Task: estimate the r²SCAN+rVV10 result for S6TlYZr [Pmmm, no. 47].
Answer: formation energy -1.38 eV per atom

Q: What does r2SCAN meta-GGA give for Fe4Na3O8 [C2/m, no. 12] (remark: the magnetic order is undecided)?
A: The largest atomic moment is 3.90 μB, the magnetisation is 0.00 T and the lead of parallel spins over the best other order is -65.5 meV per magnetic atom.

Task: estimate the r2SCAN meta-GGA result for O2Ti [Pbcn, no. 60].
Answer: formation energy -3.31 eV per atom
When O2Ti (rutile, P42/mnm) is measured, the formation enthalpy is -945 kJ/mol (298.15 K).

Task: estimate the r2SCAN meta-GGA result for BeOs2V [Fm-3m, no. 225].
Answer: magnetic moment 0.00 μB per atom

Task: estimate the r2SCAN meta-GGA result for BaCdHgSb2 [Pnma, no. 62].
Answer: magnetic moment 0.00 μB per atom

Task: estimate the r²SCAN+U result for Ba4FeO5 [Pmmm, no. 47].
Answer: volume 19.1 Å³ per atom

Q: What does r2SCAN meta-GGA give for Li4La3Ge4 [Immm]?
A: The density is 5.16 g/cm³, the energy above competing phases is -7 meV/atom, the cohesive energy is 3.82 eV/atom and the states at Fermi level is 0.28 per eV per atom.

Task: estimate the r2SCAN meta-GGA result for CsO4OsSr [P4/nmm, no. 129].
Answer: magnetic moment 0.00 μB per atom